1. hP12-WB2 (space group No. 194): MACE-MPA-0 (machine-learned potential) shear modulus (Hill average) 188.3 GPa, Young's modulus (Hill average) 473.9 GPa, elastic constant C11 611.2 GPa, elastic constant C12 164.5 GPa, elastic constant C13 200.8 GPa, elastic constant C33 587.6 GPa
2. monoclinic Ti7NiSi8 (space group No. 8): SevenNet-l3i5 (machine-learned potential) shear modulus (Hill average) 62.35 GPa, Young's modulus (Hill average) 163.5 GPa
3. rhombohedral ordered Ge1.5Si1.5N4 (space group No. 166): SevenNet-0 (machine-learned potential) shear modulus (Hill average) 153.4 GPa, Young's modulus (Hill average) 386.2 GPa, elastic constant C11 522.6 GPa, elastic constant C12 159.9 GPa, elastic constant C13 111.6 GPa, elastic constant C33 587.8 GPa
4. cubic As (space group No. 221): MACE-MPA-0 (machine-learned potential) shear modulus (Hill average) 43.53 GPa, Young's modulus (Hill average) 111.3 GPa, elastic constant C11 217.2 GPa, elastic constant C12 17.37 GPa, elastic constant C44 23.03 GPa, Poisson's ratio (Hill average) 0.279; vs measured: As (R-3m): Young's modulus = 75.8 GPa
5. orthorhombic Rh2ZnGe3 (space group No. 42): PET-MAD-S 1.6 (machine-learned potential) shear modulus (Hill average) 44.91 GPa, Young's modulus (Hill average) 121.1 GPa
6. trigonal ordered AlP0.5As0.5 (space group No. 156): PET-OMAD-S (machine-learned potential) shear modulus (Hill average) 37.77 GPa, Young's modulus (Hill average) 96.84 GPa, elastic constant C11 130.1 GPa, elastic constant C12 54.97 GPa, elastic constant C13 37.03 GPa, elastic constant C33 148.1 GPa
7. Li2PbNSb (space group P4/mmm): PET-OMAD-S (machine-learned potential) shear modulus (Hill average) 16.62 GPa, Young's modulus (Hill average) 45.27 GPa, elastic constant C11 72.99 GPa, elastic constant C12 59.48 GPa, elastic constant C13 29.70 GPa, elastic constant C33 107.7 GPa
8. Na2PtH4 (space group I4/mmm): MACE-MPA-0 (machine-learned potential) shear modulus (Hill average) 18.30 GPa, Young's modulus (Hill average) 45.95 GPa, elastic constant C11 61.88 GPa, elastic constant C12 15.40 GPa, elastic constant C13 16.17 GPa, elastic constant C33 63.09 GPa
9. tetragonal BaAl2ZrO6 (space group No. 123): MACE-MPA-0+D3(BJ) (machine-learned potential) shear modulus (Hill average) 117.0 GPa, Young's modulus (Hill average) 289.3 GPa, elastic constant C11 303.0 GPa, elastic constant C12 154.7 GPa, elastic constant C13 102.5 GPa, elastic constant C33 323.4 GPa
10. zinc-blende SiGe (space group F-43m): PET-MAD-S 1.6 (machine-learned potential) shear modulus (Hill average) 47.43 GPa, Young's modulus (Hill average) 118.3 GPa, energy relative to the P3m1 structure 1.31 meV/atom, Poisson's ratio (Hill average) 0.247, Vickers hardness (empirical estimate) 7.162 GPa, longitudinal speed of sound in a polycrystal 6.013 km/s
11. Y4PTe3 (space group Pm-3m): SevenNet-l3i5 (machine-learned potential) shear modulus (Hill average) 23.41 GPa, Young's modulus (Hill average) 62.72 GPa, elastic constant C11 149.5 GPa, elastic constant C12 22.99 GPa, elastic constant C44 10.22 GPa
12. LaAgPbSb (space group P4/nmm): PET-OMAD-S (machine-learned potential) shear modulus (Hill average) 17.69 GPa, Young's modulus (Hill average) 48.18 GPa, elastic constant C11 89.68 GPa, elastic constant C12 54.16 GPa, elastic constant C13 43.59 GPa, elastic constant C33 69.37 GPa
13. α-Si3N4: MACE-MPA-0 (machine-learned potential) shear modulus (Hill average) 134.2 GPa, Young's modulus (Hill average) 335.3 GPa, elastic constant C11 405.3 GPa, elastic constant C12 135.1 GPa, elastic constant C13 120.6 GPa, elastic constant C33 442.7 GPa; vs measured: Young's modulus = 320 GPa (α, ceramic); Si3N4 (β, P63/m): shear modulus = 123 GPa
14. SnGe (space group F-43m): DFT-PBE shear modulus (Hill average) 29.32 GPa, Young's modulus (Hill average) 72.62 GPa, elastic constant C11 74.53 GPa, elastic constant C12 32.16 GPa, elastic constant C44 36.45 GPa
15. rhombohedral PbCdSe2 (space group No. 166): SevenNet-0 (machine-learned potential) shear modulus (Hill average) 20.10 GPa, Young's modulus (Hill average) 53.61 GPa, elastic constant C11 74.98 GPa, elastic constant C12 41.39 GPa, elastic constant C13 42.15 GPa, elastic constant C33 82.89 GPa
16. Hg2Zn5S6Te (space group R3m): Stillinger-Weber (force field) shear modulus (Hill average) 32.17 GPa, Young's modulus (Hill average) 86.81 GPa, elastic constant C11 159.3 GPa, elastic constant C12 79.94 GPa, elastic constant C13 66.06 GPa, elastic constant C33 129.2 GPa
17. monoclinic Mg4CdZnO6 (space group No. 10): SevenNet-0+D3(BJ) (machine-learned potential) shear modulus (Hill average) 72.33 GPa, Young's modulus (Hill average) 187.1 GPa, Poisson's ratio (Hill average) 0.294, longitudinal speed of sound in a polycrystal 6.993 km/s, transverse speed of sound in a polycrystal 3.780 km/s, elastic Debye temperature 580.3 K
18. trigonal NiAgAl3 (space group No. 156): SevenNet-l3i5 (machine-learned potential) shear modulus (Hill average) 38.14 GPa, Young's modulus (Hill average) 102.9 GPa, elastic constant C11 176.8 GPa, elastic constant C12 95.37 GPa, elastic constant C13 82.21 GPa, elastic constant C33 157.1 GPa
19. monoclinic CoCu (space group No. 12), C2/m-ordered: PET-OMat-S (machine-learned potential) shear modulus (Hill average) 68.09 GPa, Young's modulus (Hill average) 179.8 GPa, highest zone-centre vibration of the computed cell 272.7 cm⁻¹, energy relative to the Cm order -0.015 meV/atom, Poisson's ratio (Hill average) 0.320, longitudinal speed of sound in a polycrystal 5.358 km/s
20. monoclinic CdSnO3 (space group No. 12): MACE-MPA-0 (machine-learned potential) shear modulus (Hill average) 25.56 GPa, Young's modulus (Hill average) 70.37 GPa, Poisson's ratio (Hill average) 0.376, longitudinal speed of sound in a polycrystal 4.490 km/s, transverse speed of sound in a polycrystal 1.998 km/s, elastic Debye temperature 275.4 K; vs measured: CdSnO3 (perovskite structure, Pnma): longitudinal speed of sound = 6.33 km/s (polycrystal), transverse speed of sound = 3.38 km/s (polycrystal)
21. monoclinic WZrSi2O8 (space group No. 6): CHGNet 0.3.0 (machine-learned potential) shear modulus (Hill average) 76.20 GPa, Young's modulus (Hill average) 202.3 GPa, Poisson's ratio (Hill average) 0.327, longitudinal speed of sound in a polycrystal 6.935 km/s, transverse speed of sound in a polycrystal 3.514 km/s, elastic Debye temperature 539.0 K
22. orthorhombic NbMo3 (space group No. 65): SevenNet-l3i5 (machine-learned potential) shear modulus (Hill average) 38.37 GPa, Young's modulus (Hill average) 109.3 GPa, Poisson's ratio (Hill average) 0.425, longitudinal speed of sound in a polycrystal 5.520 km/s, transverse speed of sound in a polycrystal 1.995 km/s, elastic Debye temperature 265.6 K
23. c-BP: PBE+D3 shear modulus (Hill average) 166.4 GPa, Young's modulus (Hill average) 374.3 GPa, elastic constant C11 347.2 GPa, elastic constant C12 75.80 GPa, elastic constant C44 190.7 GPa; vs measured: shear modulus = 136 GPa, Young's modulus = 324 GPa, C11 = 315 GPa (zincblende), C12 = 100 GPa (zincblende, 298 K, Brillouin scattering), C44 = 160 GPa (293 K)
24. monoclinic ordered Hf0.5Zr0.5Cl2F2 (space group No. 3): DFT (LDA) shear modulus (Hill average) 10.88 GPa, Young's modulus (Hill average) 28.78 GPa